## a-InGaZnO4 model prepared by cooling at 3 K/ps, O atom (bonded to 3 Ga; 2.80 Å from the defect) at an O vacancy holding one H (charge +1; as H on metal; the missing O was bonded to 2 Ga and 2 Zn; nearest metals Zn at 1.6 Å, Zn at 2.2 Å, Ga at 2.3 Å, Ga at 2.6 Å and Ga at 3.5 Å)
HSE06 on r2SCAN geometries results
remark: such values missed their lab check; a learned potential made the glass
¹⁷O QCC (C_Q): 6.27 MHz